Calculated properties

glassy Si0.71B0.29O1.129N0.484 by r2SCAN+rVV10 (remark: a learned potential made the glass) -> mass density ρ_m 2.307 g/cm3, tensile modulus 89.3 GPa, mean number of nearest neighbours around a cation 3.64, bond length (mean) 1.603 Å, formation energy per atom -2.17 eV/atom
glassy Si0.59Ta0.3La0.11O1.55N0.364 by r2SCAN (remark: a learned potential made the glass) -> formation energy per atom -2.588 eV/atom
glassy Ge19Sb45S36 by r2SCAN with HSE06's shift (remark: a learned potential made the glass) -> n (λ = 1550 nm) 4.228
glassy 31.9La2O3·61.1HfO2·6.9Ta2O5 by r2SCAN+rVV10 (remark: a learned potential made the glass) -> mass density ρ_m 7.730 g/cm3, tensile modulus 104 GPa, mean number of nearest neighbours around a cation 6.60, bond length (mean) 2.294 Å, formation energy per atom -3.70 eV/atom
glassy Si0.75Al0.25O0.805N0.714 by r2SCAN+rVV10 (remark: a learned potential made the glass) -> mass density ρ_m 2.831 g/cm3, tensile modulus 169 GPa, mean number of nearest neighbours around a cation 4.03, bond length (mean) 1.725 Å, formation energy per atom -2.04 eV/atom
glassy Ge50Si14Se36 by r2SCAN+rVV10 (remark: a learned potential made the glass) -> mass density ρ_m 4.521 g/cm3, tensile modulus 46.9 GPa, mean coordination number ⟨r⟩ 3.29, bond length (mean) 2.437 Å, formation energy per atom -0.0548 eV/atom
glassy In14Ge50Te36 by r2SCAN with HSE06's shift (remark: a learned potential made the glass; this method failed a lab check: Tauc gap, between like materials) -> calculated E_g (Tauc) 0.284 eV
glassy Si0.8Ca0.2O0.919N0.587 by r2SCAN (remark: a learned potential made the glass) -> zero-frequency dielectric constant 7.96
glassy 50.9SnO2·33.5ZnO·15.6In2O3 by r2SCAN (remark: a learned potential made the glass) -> zero-frequency dielectric constant 14.8
glassy 32.4TiO2·11.7Ga2O3·21.2PbO·34.6TeO2 by r2SCAN+rVV10 (remark: a learned potential made the glass) -> mass density ρ_m 5.573 g/cm3, tensile modulus 56.6 GPa, mean number of nearest neighbours around a cation 4.89, bond length (mean) 2.074 Å, formation energy per atom -2.03 eV/atom
amorphous Hf56Al20Zr17Nb7 oxide by r2SCAN with HSE06's shift (remark: a learned potential made the glass) -> calculated E_g (Tauc) 4.94 eV, n (λ = 633 nm) 2.053
glassy Al0.6Si0.24Ca0.16O1.178N0.241 by r2SCAN (remark: a learned potential made the glass) -> zero-frequency dielectric constant 9.54
glassy Si61N31O8 (2.295 g/cm3) by r2SCAN+rVV10 (remark: a learned potential made the glass) -> tensile modulus 128 GPa, mean coordination number ⟨r⟩ 3.46, bond length (mean) 1.983 Å, formation energy per atom -0.734 eV/atom, P -4.0 GPa
glassy Hf0.78Zr0.22O1.405N0.396 by r2SCAN with HSE06's shift (remark: a learned potential made the glass) -> calculated E_g (Tauc) 3.81 eV, n (λ = 633 nm) 2.314
glassy 35.1Al2O3·64.9ZrO2 by r2SCAN with HSE06's shift (remark: a learned potential made the glass) -> calculated E_g (Tauc) 5.28 eV, n (λ = 633 nm) 1.974
amorphous Ge30Te59Se11 by r2SCAN (remark: a learned potential made the glass) -> zero-frequency dielectric constant 23.2
glassy 37.9Nb2O5·62.1HfO2 by r2SCAN+rVV10 (remark: a learned potential made the glass) -> mass density ρ_m 6.228 g/cm3, tensile modulus 95.8 GPa, mean number of nearest neighbours around a cation 5.98, bond length (mean) 2.039 Å, formation energy per atom -3.20 eV/atom
glassy Ge22Si12Te66 by a learned potential -> ρ_mass 4.900 g/cm3, number density (ρ_N) 28.49 atoms/nm³, average coordination 2.733
glassy Si0.6Y0.4O1.015N0.523 by r2SCAN with HSE06's shift (remark: a learned potential made the glass) -> calculated E_g (Tauc) 4.83 eV, n (λ = 633 nm) 1.894
amorphous Si64Ca36 oxynitride with 29% N by r2SCAN+rVV10 (remark: a learned potential made the glass) -> mass density ρ_m 2.800 g/cm3, tensile modulus 91.1 GPa, mean number of nearest neighbours around a cation 4.71, bond length (mean) 2.018 Å, formation energy per atom -2.57 eV/atom
amorphous Sn46Zn29Mg25 oxide by r2SCAN with HSE06's shift (remark: a learned potential made the glass) -> n (λ = 633 nm) 1.988
glassy 64.8HfO2·11.7La2O3·23.5TiO2 by r2SCAN (remark: a learned potential made the glass) -> zero-frequency dielectric constant 21.5
glassy As41Te26Se20S13 by r2SCAN with HSE06's shift (remark: a learned potential made the glass; this method failed a lab check: Tauc gap, between like materials) -> calculated E_g (Tauc) 0.992 eV
glassy As19Te48.6Se32.4 by r2SCAN+D3 (remark: a learned potential made the glass) -> formation energy per atom 0.0686 eV/atom